First-principles data

PBEsol run on Fe4Co3PdB4 (Amm2, no. 38), [100]–[010] shear strain: +5.4% finished: near-Fermi-level density of states (DOS, window half-width ≈ 0.4 eV) = 0.898 states/eV per atom, spin polarization ratio near the Fermi energy = -31.50 %, max. atomic spin moment m_s = 1.864 μB, energy relative to the unstrained structure = 9.541 meV per atom, shear component of the stress tensor = 6.317 GPa
vdW-DF3-opt2 run on TiWNi2Si2 (P21/m), at 2.5 GPa finished: near-Fermi-level density of states (DOS, window half-width ≈ 0.4 eV) = 0.619 states/eV per atom
mBEEF run on UCo2Si2 (Fmmm) finished: near-Fermi-level density of states (DOS, window half-width ≈ 0.4 eV) = 0.966 states/eV per atom, spin polarization ratio near the Fermi energy = 32.29 %, max. atomic spin moment m_s = 1.954 μB
optPBE-vdW run on Nb8Te3 (R-3m, no. 166) finished: near-Fermi-level density of states (DOS, window half-width ≈ 0.4 eV) = 1.050 states/eV per atom
HLE17 run on V4AgAuS8 (Cm, no. 8), 1.5 GPa finished: near-Fermi-level density of states (DOS, window half-width ≈ 0.4 eV) = 0.638 states/eV per atom
r2SCAN run on Co6NbSi4 (P-6m2, no. 187) finished: near-Fermi-level density of states (DOS, window half-width ≈ 0.4 eV) = 0.746 states/eV per atom
LAK run on TiMo3S6Te2 (P3m1, no. 156), constrained to the ZrMo3S6Te2 lattice finished: near-Fermi-level density of states (DOS, window half-width ≈ 0.4 eV) = 0.241 states/eV per atom
MS0 run on C4H9Sb7 (P21/m, no. 11) (remark: doubtful: the cells may differ in a second way, such as a distortion that only some of them made, so their differences needn't come from the stated change) finished: near-Fermi-level density of states (DOS, window half-width ≈ 0.4 eV) = 0.125 states/eV per atom